Computed values

monoclinic CoTiLiNaO<sub>4</sub> (Cm, No. 8) | GGA-PBE | minimum first-shell coordination distance d<sub>min</sub> of Na: 2.299 Å | maximum distance from Na to its first-shell neighbors: 2.401 Å
orthorhombic NaSi<sub>2</sub>N<sub>3</sub> (Cmc2<sub>1</sub>, No. 36), -2.4% uniaxial strain parallel to [010] | GGA-PBEsol | calculated minimum vertical band gap: 4.378 eV
trigonal ScYF<sub>6</sub> (P-3m1, No. 164) | GGA-PBE (remark: doubtful) | average electron effective mass: 6.29 m_0
hexagonal Cr<sub>6</sub>YGe<sub>6</sub> (P6/mmm, No. 191), +1% uniaxial strain parallel to [0001] | GGA-PBE | near-Fermi-level density of states (DOS, window half-width ≈ 0.4 eV): 0.784 states/eV per atom
cubic AlAgK<sub>2</sub>Cl<sub>6</sub> (Fm-3m, No. 225), +1.6% isotropic strain within the (001) plane | GGA-PBE | density: 2.661 g/cm³ | average nearest-neighbor distance ⟨d<sub>NN</sub>⟩: 2.633 Å | minimum first-shell coordination distance d<sub>min</sub> of Ag: 2.644 Å | maximum distance from Ag to its first-shell neighbors: 2.798 Å | lattice strain perpendicular to the (001) planes: -1.482 %
InGaSb2 (P3m1) | PBEsol0 | calculated electronic band gap: 0.00 eV; vs experiment: Ga0.5In0.5Sb (alloy, F-43m): band gap 0.43 eV
trigonal NiCo<sub>2</sub>Si<sub>6</sub> (P-3m1, No. 164) | GGA-PBEsol | volume: 12.6 Å^3/atom
cubic Fe<sub>4</sub>LaLu (F-43m, No. 216) | GGA-PBEsol | ΔE<sub>f</sub>: -0.01 eV atom⁻¹
orthorhombic ZrP<sub>2</sub>S<sub>6</sub> (Fdd2, No. 43) | HSE | calculated minimum vertical band gap: 3.085 eV
CuAsCl4 (C2/m) | PBE+D3(BJ) | average electron effective mass: 0.71 m_0
trigonal ZnSnO<sub>2</sub> (P3m1, No. 156) | PBE+D3 (remark: doubtful: it includes the strain energy of another functional's geometry) | ΔE<sub>f</sub>: -1.16 eV atom⁻¹
orthorhombic GaInAsSb (Pmm2, No. 25) | GGA-PBE | volume: 29.8 Å^3/atom